Calculated properties

With detailed balance with unit sticking on optB88-vdW//rev-vdW-DF2, we obtain for chd adsorbed on Al/Ru-terminated RuAl(110) (chd: 1,3-cyclohexadiene) (remark: the same calculation in rev-vdW-DF2 missed its lab check on binding energies) a base-10 logarithm of the desorption rate constant in s⁻¹ at 200 °C of -3.1, a base-10 logarithm of the desorption rate constant in s⁻¹ at 300 °C of 0.5 and a base-10 logarithm of the desorption rate constant in s⁻¹ at 400 °C of 3.0.
With detailed balance with unit sticking on r²SCAN+rVV10//rev-vdW-DF2, we obtain for adsorbed SiCl2I2 on Ni–Si-terminated NiSi(010) (lattice constants ordered b < a < c) (remark: the same calculation in rev-vdW-DF2 missed its lab check on binding energies) a base-10 logarithm of the desorption rate constant in s⁻¹ at 200 °C of 7.8, a base-10 logarithm of the desorption rate constant in s⁻¹ at 300 °C of 9.3 and a base-10 logarithm of the desorption rate constant in s⁻¹ at 400 °C of 10.3.
With detailed balance with unit sticking on optB88-vdW//rev-vdW-DF2, we obtain for HCN adsorbed on Rh(100) (remark: the same calculation in rev-vdW-DF2 missed its lab check on binding energies) a base-10 logarithm of the desorption rate constant in s⁻¹ at 200 °C of -4.7, a base-10 logarithm of the desorption rate constant in s⁻¹ at 300 °C of -0.9 and a base-10 logarithm of the desorption rate constant in s⁻¹ at 400 °C of 1.7.
With detailed balance with unit sticking on r²SCAN+rVV10//rev-vdW-DF2, we obtain for CH3 on θ-CuAl2(101), Al/Cu termination (remark: the same calculation in rev-vdW-DF2 missed its lab check on binding energies) a base-10 logarithm of the desorption rate constant in s⁻¹ at 200 °C of -6.4, a base-10 logarithm of the desorption rate constant in s⁻¹ at 300 °C of -2.6 and a base-10 logarithm of the desorption rate constant in s⁻¹ at 400 °C of 0.1.
Calculations on CH4 adsorbed on the Al-terminated NiAl(100) surface with detailed balance with unit sticking on r²SCAN+rVV10//rev-vdW-DF2 (remark: the same calculation in rev-vdW-DF2 missed its lab check on binding energies) yield a base-10 logarithm of the desorption rate constant in s⁻¹ at 200 °C of 11.5, a base-10 logarithm of the desorption rate constant in s⁻¹ at 300 °C of 11.5 and a base-10 logarithm of the desorption rate constant in s⁻¹ at 400 °C of 11.5.
With detailed balance with unit sticking on rev-vdW-DF2, we obtain for adsorbed CO on ZrSi2(021) (axes c < a < b) with Si termination (remark: this method missed its lab check on binding energies) a base-10 logarithm of the desorption rate constant in s⁻¹ at 200 °C of 4.3, a base-10 logarithm of the desorption rate constant in s⁻¹ at 300 °C of 6.2 and a base-10 logarithm of the desorption rate constant in s⁻¹ at 400 °C of 7.6.
Calculations on AlHI2 adsorbed on the Al-terminated Ni2Al3(10-11) surface with detailed balance with unit sticking on r²SCAN+rVV10//rev-vdW-DF2 (remark: the same calculation in rev-vdW-DF2 missed its lab check on binding energies) yield a base-10 logarithm of the desorption rate constant in s⁻¹ at 200 °C of -12.1, a base-10 logarithm of the desorption rate constant in s⁻¹ at 300 °C of -7.0 and a base-10 logarithm of the desorption rate constant in s⁻¹ at 400 °C of -3.5.
With detailed balance with unit sticking on rev-vdW-DF2, we obtain for AlH(N(CH3)2)2 adsorbed on Al-terminated D023-ZrAl3(110) (remark: this method missed its lab check on binding energies) a base-10 logarithm of the desorption rate constant in s⁻¹ at 200 °C of -11.9, a base-10 logarithm of the desorption rate constant in s⁻¹ at 300 °C of -6.4 and a base-10 logarithm of the desorption rate constant in s⁻¹ at 400 °C of -2.6.
With detailed balance with unit sticking on r²SCAN+rVV10//rev-vdW-DF2, we obtain for AlH2(CH3) adsorbed on Al/Cu-terminated η2-CuAl(001) (axes b < c < a) (remark: the same calculation in rev-vdW-DF2 missed its lab check on binding energies) a base-10 logarithm of the desorption rate constant in s⁻¹ at 200 °C of -8.0, a base-10 logarithm of the desorption rate constant in s⁻¹ at 300 °C of -3.6 and a base-10 logarithm of the desorption rate constant in s⁻¹ at 400 °C of -0.5.
With detailed balance with unit sticking on RPBE//rev-vdW-DF2, we obtain for MoOBr4 adsorbed on Si-terminated Mo5Si3(110) (remark: the same calculation in rev-vdW-DF2 missed its lab check on binding energies) a base-10 logarithm of the desorption rate constant in s⁻¹ at 200 °C of -0.3, a base-10 logarithm of the desorption rate constant in s⁻¹ at 300 °C of 3.0 and a base-10 logarithm of the desorption rate constant in s⁻¹ at 400 °C of 5.2.
Calculations on Ru(chd)(CO)3 adsorbed on Ru(10-15) (chd: 1,3-cyclohexadiene) with detailed balance with unit sticking on optB88-vdW//rev-vdW-DF2 (remark: the same calculation in rev-vdW-DF2 missed its lab check on binding energies; some starts fell apart, so it may be short-lived) yield a base-10 logarithm of the desorption rate constant in s⁻¹ at 200 °C of -26.3, a base-10 logarithm of the desorption rate constant in s⁻¹ at 300 °C of -18.3 and a base-10 logarithm of the desorption rate constant in s⁻¹ at 400 °C of -12.7.
With detailed balance with unit sticking on r²SCAN+rVV10//rev-vdW-DF2, we obtain for MoH2Cp2 adsorbed on Mo/Si-terminated tetragonal MoSi2(110) (remark: the same calculation in rev-vdW-DF2 missed its lab check on binding energies) a base-10 logarithm of the desorption rate constant in s⁻¹ at 200 °C of -13.0, a base-10 logarithm of the desorption rate constant in s⁻¹ at 300 °C of -7.7 and a base-10 logarithm of the desorption rate constant in s⁻¹ at 400 °C of -4.0.
Calculations on MeCpH adsorbed on Ir(100) (MeCpH: 1-methylcyclopentadiene) with detailed balance with unit sticking on rev-vdW-DF2 (remark: this method missed its lab check on binding energies) yield a base-10 logarithm of the desorption rate constant in s⁻¹ at 200 °C of -13.3, a base-10 logarithm of the desorption rate constant in s⁻¹ at 300 °C of -7.6 and a base-10 logarithm of the desorption rate constant in s⁻¹ at 400 °C of -3.7.
With detailed balance with unit sticking on r²SCAN+rVV10//rev-vdW-DF2, we obtain for cyclo[CH2CH2CH2CH2CH2] adsorbed on the mixed Si/Ti termination of C54-TiSi2(131), axes labelled a < b < c (remark: the same calculation in rev-vdW-DF2 missed its lab check on binding energies) a base-10 logarithm of the desorption rate constant in s⁻¹ at 200 °C of 8.3, a base-10 logarithm of the desorption rate constant in s⁻¹ at 300 °C of 9.7 and a base-10 logarithm of the desorption rate constant in s⁻¹ at 400 °C of 10.7.
With detailed balance with unit sticking on optB88-vdW//rev-vdW-DF2, we obtain for the cyclo-C(CO)CHCHCHCH adsorption structure on Pt(111) (remark: the same calculation in rev-vdW-DF2 missed its lab check on binding energies) a base-10 logarithm of the desorption rate constant in s⁻¹ at 200 °C of -12.4, a base-10 logarithm of the desorption rate constant in s⁻¹ at 300 °C of -6.9 and a base-10 logarithm of the desorption rate constant in s⁻¹ at 400 °C of -3.0.
Calculations on Hf/N-terminated HfN(100) with adsorbed HfF4 with detailed balance with unit sticking on rev-vdW-DF2 (remark: this method missed its lab check on binding energies) yield a base-10 logarithm of the desorption rate constant in s⁻¹ at 200 °C of -16.5, a base-10 logarithm of the desorption rate constant in s⁻¹ at 300 °C of -10.6 and a base-10 logarithm of the desorption rate constant in s⁻¹ at 400 °C of -6.6.